DFT results

At the r2SCAN+rVV10 level, the etch step (*N)3Si(NH2) + HF(g) → (*N)3SiF + NH3(g) (HF replacing NH2) on β-Si3N4(10-10) slab capped with 4.5 NH2/nm² and 4.5 NH/nm² (1.32 nm² cell) shows a r(Si–F) (newly formed bond, product) of 1.62 angstrom.

At the r2SCAN+rVV10 level, the etch step (*CH2)2(*O)SiF + HF(g) + H2O(g) → (*CH2)(*O)SiF2 + *CH3 + H2O(g) (HF breaking the Si-C back bond, with H2O as the proton's relay; CH2 in place of two of the site's O neighbours) on hydroxylated (101) surface of α-cristobalite SiO2 with 4.9 single silanol groups nm⁻² (1.63 nm² cell) shows a length of the Si–F bond formed in the reaction, in the product geometry of 1.58 angstrom and a length of the C–H bond formed in the reaction, in the product geometry of 1.09 angstrom.

At the r2SCAN+rVV10 level, the etch step (*Ge)2(*GeH)SiH + F2(g) → (*Ge)2SiHF + *GeHF (F2 breaking the Si-Ge dimer bond; Ge in place of three of the site's Si neighbours) on Si(100)-(2×1), with one H on each dimer atom (1.18 nm² cell) shows a length of the Si–F bond formed in the reaction, in the product geometry of 1.60 angstrom and a length of the Ge–F bond formed in the reaction, in the product geometry of 1.77 angstrom.

At the r2SCAN+rVV10 level, the etch step (*Ge)(*GeH)(*Si)Si(OH) + HF(g) + HF(g) → (*Ge)(*GeH)SiF(OH) + *SiH + HF(g) (HF breaking the Si-Si back bond, with a second HF as the proton's relay) on Si0.5Ge0.5(100), with OH on each dimer's Si and H on its Ge, on alternate sides of the row (at the Si that starts bonded to O at 1.66, Si at 2.36, Ge at 2.40 and Ge at 2.47 Å, whose 2.36 Å bond breaks, 1.22 nm² cell) (remark: one random arrangement of the alloy) shows a r(Si–F) (newly formed bond, product) of 1.61 angstrom and a r(Si–H) (newly formed bond, product) of 1.49 angstrom.